DFT results

1. HCl-mediated Ga–O bond scission in the Ga2O3 model cluster GaF2(H2O)-OGa(OH)2(H2O) in water, 3 further explicit waters, etchant at 1 mol/L, its parts already together, a path on which the metal first binds the new group: LC-ωPBE-D3(BJ)/SMD//B3LYP-D4 (remark: this method missed its lab check; the change with temperature is unreliable; the metal has fewer neighbors than in many solids, so may react far more easily than its film; the metal may hold too few waters; ωB97M-V's barriers on metals are below measured ones; forms with a further bridge, which can be much lower, were left out) log10 of the per-bond transition state theory rate in s⁻¹ at 80 °C with 1 M preformed etchant complex 7.9
2. initially bare Rh(100), after adsorbing 7.0 F per nm², reaction HF(g) → F(surface) + 1/2 H2(g), 1.15 nm² cell: rev-vdW-DF2//r²SCAN+rVV10 (remark: r2SCAN+rVV10 missed its lab check) mean reaction energy between zero coverage and this coverage -0.09 eV
3. zinc-blende InP (F-43m, no. 216), C–vacancy complex (C_P–Va_P), charge +2, atom: P with 4 In at 2.49 to 2.61 Å, 4.2 Å from the defect: r²SCAN ΔSCF (remark: such values missed their lab check, which had only other elements; one k-point can split like atoms by about 0.3 eV) P 2p core-level shift relative to the perfect crystal 0.62 eV, P 2p initial-state CLS vs. defect-free bulk 0.64 eV, final-state contribution to the P 2p core-level shift relative to the perfect crystal -0.02 eV
4. cubic NiAl (Pm-3m, no. 221), Bi atom occupying a Ni lattice site (Bi_Ni): RPBE on r²SCAN geometries (remark: not checked against measurements; may not be converged with the cell's size) solution energy of Bi relative to bulk Bi and bulk Ni 5.09 eV
5. a shorted capacitor of polar (Pca21) Hf0.5Zr0.5O2 (001) between VO2-ended SrVO3(001) electrodes, 8 cation planes thick, ordered alloy, cubic perovskite SrVO3 strained to fit the film, abrupt single-domain model, polarization counted from cubic fluorite: RPBE on r²SCAN+rVV10 geometries (remark: the same calculation in r2SCAN+rVV10 missed its lab check; the electrode is strained by up to 6.8%; an electrode reconstructed; sensitive to spin; includes any change in the interface's bonding) change in electron barrier height on polarisation reversal (pointing away from the electrode minus towards it) -0.36 eV
6. HfZrO4 (Pc), N on O's site next to N on O's site, polar orthorhombic phase, Hf and Zr in alternate (001) planes, charge -1, spin 1/2, on the O site with 2 Hf and 1 Zr at a mean 2.11 Å and the O site with 2 Hf and 2 Zr at a mean 2.19 Å, about C1 symmetry: PBEsol on HSE06 geometries (remark: this charge is never the stable one) total net spin on hafnium atoms 0.01 electrons, total net spin on nitrogen atoms 0.81 electrons, total net spin on oxygen atoms 0.19 electrons, total net spin on zirconium atoms 0.00 electrons
7. individual silver atom adsorbed on the (111) surface of gold under an equibiaxial compressive strain of 1.5%: transition-state theory on PBEsol with r²SCAN+rVV10's prefactor (remark: not checked against measurements) hopping rate per path in the easiest direction at 25 °C 5.4e+10 s⁻¹
8. bare β-Si3N4(0001), C atom (in CF2; bonded to 2 F, and to N of the surface) of reacted CF4 (split into CF2 (on N) and 2 × F (on Si)), coverage 0.67 per nm²: r²SCAN on r²SCAN+rVV10 geometries (remark: the surface is metastable, as it has a lower form; other products may be lower; less sure, as electrons probably drifted into a level that the hole pulls down) Bader charge of C with the core hole (hole charge included) 0.87 e, Bader electrons gained by the adsorbate upon core-hole creation (overestimates the charge transfer) 1.51